Calculated properties

AgAl8 in No. 139 by EAM (force field) => shear modulus (Hill average) 26.31 GPa, Young's modulus (Hill average) 71.61 GPa, elastic constant C11 123.8 GPa, elastic constant C12 63.19 GPa, elastic constant C13 71.41 GPa, elastic constant C33 113.6 GPa